Within r²SCAN+rVV10, SiMe2(NMe2)2 adsorbed on a free monolayer of MoS2, with one top S in 16 missing (not dissociated, surface concentration 0.72E14 cm-2) is found to have a net Bader charge on the adsorbate of 0.03 e and a vacuum level shift on adsorption of -0.30 eV.
The reaction HfCp(OMe)3 → C8H13HfO3* + H* (by C-H scission; HfCp(OMe)3 = (cyclopentadienyl)trimethoxohafnium) at a full inhibitor layer of aniline (bound by aniline → C6H6N* + ½ H2; 1.9 per nm²) on clean Ru(0001) surface (lateral cell area: 1.57 nm²) was studied in r²SCAN+rVV10, where its Bader charge of the reacting Ru atom at the transition state equals 0.07 e, its Bader charge of the reacting C atom at the transition state equals -0.32 e and its Bader charge of the reacting H atom at the transition state equals -0.02 e.
Within r²SCAN+rVV10, bis(ethylcyclopentadienyl)ruthenium adsorbed on a full inhibitor layer of acetylacetone (enol) (bound by Hacac + NH2* → C5H7O2* + NH3; 3.4 per nm²) on a-Si₃N₄ with 4.3 NH₂/nm² and 4.3 NH/nm² (lateral cell area: 1.16 nm²) (remark: not checked against measurements; one patch of a glass that a learned potential made; the slab has a lower form) is found to have a molecular adsorption energy (negative if bound) of -0.77 eV.
Within DFT-r2SCAN, C (Fd-3m) (in shear on (111) along [11-2], other stresses relaxed) is found to have a distance between the C-C neighbours that the load stretches most (at 0% shear strain) of 1.541 Å, a distance between the C-C neighbours that the load stretches most (at 1.4% shear strain) of 1.546 Å, a distance between the C-C neighbours that the load stretches most (at 3.5% shear strain) of 1.555 Å, a distance between the C-C neighbours that the load stretches most (at 7% shear strain) of 1.569 Å, a distance between the C-C neighbours that the load stretches most (at 10.5% shear strain) of 1.583 Å and a distance between the C-C neighbours that the load stretches most (at 14% shear strain) of 1.598 Å.
An O atom (bonded to 2 In, 1 Ga and 1 Zn at 1.95 to 2.22 Å) in In-Ga-Zn oxide (amorphous, 4:1:1 metal atomic ratio) (non-defective cell, melt-quench realization 4) was studied in HSE06 on r²SCAN geometries (remark: such values missed their lab check; a learned potential made the glass; the sign means little, as η is near 1), where its quadrupole coupling C_Q of ¹⁷O equals 1.56 MHz.
wz-GaN:Ca,Ti with 16.7% Ca and 16.7% Ti as percentages of all cation sites ((0001) layer biaxially strained by -2%, one Ga₃₂Ca₈Ti₈N₄₈ quasirandom cell, no configurational averaging) was studied in r²SCAN+rVV10, where its effective coordination number of N equals 3.6 and its mean bond length of N equals 1.948 Å.
the gas-phase silylation Pt(MeCp)(CH3)3 + SiH4 → Pt(MeCp)(SiH3)(CH3)2 + CH4 was studied in ωB97X-D3(BJ), where its reaction entropy at 298 K and 1 bar equals -12.6 J/(mol K) and its zero-point contribution to the reaction enthalpy equals 6.3 kJ/mol.
Within transition-state theory on rev-vdW-DF2//r²SCAN+rVV10, the reaction SiCl2(g) + H* → SiHCl2* (insertion in a surface bond) at a surface Ge atom next to Ge on H-covered Si(001)-2×1 (2.36 nm² cell) (remark: not checked against measurements) is found to have a log10 of the rate of crossing the barrier in s⁻¹ (from the gas at 1 Torr, per free site, 400 °C) of 0.5, a log10 of the rate of crossing the barrier in s⁻¹ (from the gas at 1 Torr, per free site, 600 °C) of 0.8, a log10 of the rate of crossing the barrier in s⁻¹ (from the gas at 1 Torr, per free site, 800 °C) of 1.1, a log10 of the rate of crossing the barrier in s⁻¹ (from the gas at 1 Torr, per free site, 1000 °C) of 1.3, a log10 of the rate constant of crossing the barrier in s⁻¹ (from the adsorbed state, 400 °C) of 8.0 and a log10 of the rate constant of crossing the barrier in s⁻¹ (from the adsorbed state, 600 °C) of 9.1.
The etch step (*Si)(*SiF)2SiF + H2O(g) → (*Si)(*SiF)SiF(OH) + *SiHF (H2O breaking the Si-Si chain bond) on (110)-oriented silicon in which every top surface atom carries one F atom (periodic slab with a lateral area of 1.25 nm²) was studied in HSE06-D3(BJ)//r²SCAN+rVV10 (remark: its k-points omit Γ, so the gap may be too wide), where its calculated gap of the thin slab with its surface states (before the step) equals 2.43 eV, its highest occupied level of the slab (before the step, relative to vacuum) equals -7.38 eV, its lowest unoccupied level of the slab (before the step, relative to vacuum) equals -4.95 eV, its calculated gap of the thin slab with its surface states (at the transition state) equals 2.24 eV and its calculated gap of the thin slab with its surface states (with the products adsorbed) equals 2.44 eV.
Within r²SCAN+rVV10, pyridine adsorbed on bare NiSi(010), in the setting Pnma, whose b is the shortest axis (coverage 0.89 per nm², intact) (remark: the thin slab distorts; the surface is metastable, as it has a lower form) is found to have a shortest bond from adsorbate C to surface Ni of 2.10 Å, a shortest bond from adsorbate C to surface Si of 2.04 Å, a shortest bond from adsorbate N to surface Si of 1.83 Å, a largest change in C-N bond length on adsorption of 0.156 Å, a largest change in C-C bond length on adsorption of 0.108 Å and a largest change in C-H bond length on adsorption of 0.013 Å.
The reaction Ni* + SiF4(g) → [1 Si in Ni's place, with 2 F adsorbed]* + NiF2(g) at a top Ni atom (originally bonded to 5 O) on bare NiO(100) (1.38 nm² cell) was studied in RPBE//r²SCAN+rVV10 (remark: not checked against measurements), where its reaction energy of the conversion equals 2.57 eV.
Within CCSD(T)//ωB97X-D3(BJ), the gas-phase dissociative electron attachment e⁻ + AsH2(tBu) → AsH2 + tBu⁻ (remark: not checked against measurements) is found to have a thermochemical threshold energy at 0 K of 2.45 eV.